Computed values

compound & symmetry & system & functional & remark & result \\
\hline
AgCuSn & I4/mmm & - & DFT (PBE) & - & N(E) within ~0.2 eV of EF 0.318 states/eV per atom \\
HfZr2N3 & I4/mmm & (001) face, thickness t = 20.6 Å & DFT (PBEsol) & - & N(E) within ~0.2 eV of EF 0.342 states/eV per atom \\
Co3Ga & P6_3/mmc & (0001) face, thickness t = 8.1 Å & DFT (PBE) & - & N(E) within ~0.2 eV of EF 1.201 states/eV per atom; spin polarization near the Fermi level -71.46 %; highest spin magnetic moment among all atomic sites 1.583 Bohr magnetons \\
SrHfZn2 & P4/mmm & (110) face, thickness t = 7.4 Å & DFT (PBE) & - & N(E) within ~0.2 eV of EF 0.858 states/eV per atom \\
NiAs-type CrTe & - & (10-10) face, thickness t = 10.5 Å & DFT-LDA & - & N(E) within ~0.2 eV of EF 0.581 states/eV per atom; spin polarization near the Fermi level 32.94 %; highest spin magnetic moment among all atomic sites 4.075 Bohr magnetons \\
HfNbC2 & P4/mmm & (110) surface, 4.5 Å film & DFT (PBEsol) & - & N(E) within ~0.2 eV of EF 0.320 states/eV per atom \\
ordered In0.5Ga0.5Bi & - & (001)-oriented slab, thickness ≈ 15 Å & DFT (PBE) & doubtful & N(E) within ~0.2 eV of EF 0.362 states/eV per atom \\
HfZrZn & I4mm & (110) face, thickness t = 4.5 Å & DFT (PBEsol) & - & N(E) within ~0.2 eV of EF 1.534 states/eV per atom \\
FeSi-type AuBe & - & - & DFT-LDA & - & N(E) within ~0.2 eV of EF 0.255 states/eV per atom \\
AuAg6 & R-3 & (11-20) face, thickness t = 7.6 Å & DFT (PBEsol) & - & N(E) within ~0.2 eV of EF 0.251 states/eV per atom \\
BeFeNiSi & - & (110)-oriented slab, ca. 8 Å thick, outermost beryllium exchanged for magnesium & DFT (PBEsol) & - & N(E) within ~0.2 eV of EF 0.609 states/eV per atom; spin polarization near the Fermi level -35.88 % \\
MnPdTe2 & P-3m1 & (10-10) surface, 10.7 Å film & DFT (PBEsol) & - & N(E) within ~0.2 eV of EF 0.533 states/eV per atom; spin polarization near the Fermi level 15.09 %; highest spin magnetic moment among all atomic sites 3.773 Bohr magnetons \\
NbW2Mo & Cmm2 & (010) face, thickness t = 9.0 Å & DFT (PBE) & - & N(E) within ~0.2 eV of EF 0.778 states/eV per atom \\
Ta2Ga3 & - & (100) film, about 10 Å thick ({310} on the underlying cubic axes) & DFT (PBEsol) & - & N(E) within ~0.2 eV of EF 0.581 states/eV per atom \\
BaSn & Cmcm & (001) face, thickness t = 9.4 Å & DFT (PBE) & - & N(E) within ~0.2 eV of EF 0.949 states/eV per atom \\
HfTa4C5 & C2/m & (100) face, thickness t = 13.7 Å & r2SCAN meta-GGA & - & N(E) within ~0.2 eV of EF 0.292 states/eV per atom \\
body-centered tetragonal In & - & - & WC & - & N(E) within ~0.2 eV of EF 0.451 states/eV per atom; mean carrier speed at the Fermi energy 14.73 10⁵ m/s \\
Zr2NbMoC4 & C2/m & (010) face, thickness t = 6.4 Å & DFT (PBE) & - & N(E) within ~0.2 eV of EF 0.424 states/eV per atom \\
LiAg3 & I4/mmm & (100) surface, 5.9 Å film & DFT-LDA & doubtful & N(E) within ~0.2 eV of EF 0.366 states/eV per atom \\
TaNb2C3 & I4/mmm & (001) surface, 6.7 Å film & DFT (PBE) & - & N(E) within ~0.2 eV of EF 0.368 states/eV per atom \\
TiSi & Cmmm & - & PW91 & - & N(E) within ~0.2 eV of EF 0.569 states/eV per atom \\
WMoSi4 & - & (100) film, about 8 Å thick ({001} on the underlying tetragonal axes), with As for the outermost Si & DFT (PBEsol) & - & N(E) within ~0.2 eV of EF 0.736 states/eV per atom \\
Au3In & Pmmn & (100) face, thickness t = 9.4 Å & vdW-DF-cx & - & N(E) within ~0.2 eV of EF 0.413 states/eV per atom \\
CoNiCu & C2/m & (100) face, thickness t = 6.1 Å & DFT-LDA & - & N(E) within ~0.2 eV of EF 1.545 states/eV per atom; spin polarization near the Fermi level -76.90 %; highest spin magnetic moment among all atomic sites 1.651 Bohr magnetons \\